Calculations on Ti3BO (130) (Cmcm, no. 63) with r2SCAN meta-GGA yield a surface energy of 2.04 J/m2.
Calculations on Ca3SeF4 (10-17) (R-3m, no. 166) with r2SCAN meta-GGA yield a surface energy of 0.54 J/m2.
Calculations on ZrNi4Ag (111) (F-43m, no. 216) (no spin) with r2SCAN meta-GGA yield a surface energy of 2.22 J/m2.
Calculations on NaAg(NO3)F (201) (P212121, no. 19) with r2SCAN meta-GGA yield a surface energy of 0.18 J/m2.
Calculations on the (114) surface of MnFeCo2Al4 (Imm2) with r2SCAN meta-GGA yield a surface energy of 2.01 J/m2.
Calculations on the (013) surface of Tl2SnS2 (Fddd) with DFT (PBEsol) (remark: perhaps lowered by a distortion) yield a surface energy of 0.19 J/m2.
Calculations on NbNiAs (111) (Pnma, no. 62) (no spin) with DFT (PBEsol) yield a surface energy of 1.87 J/m2.
With r²SCAN+rVV10, we obtain for Mn2NbSi (100) (Fm-3m, no. 225) a surface energy of 2.05 J/m2.
With DFT (PBEsol), we obtain for W2AlB2 (010) (Cmmm, no. 65) a surface energy of 2.45 J/m2.
With r2SCAN meta-GGA, we obtain for HfTi2Ni9 (10-12) (P63/mmc, no. 194) (no spin) a surface energy of 2.64 J/m2.
Calculations on YCoAl4 (101) (Pmma, no. 51) (no spin) with r2SCAN meta-GGA yield a surface energy of 1.56 J/m2.
Calculations on Mn2TeCl2 (100) (Ibam, no. 72) with r²SCAN+rVV10 yield a surface energy of 0.28 J/m2.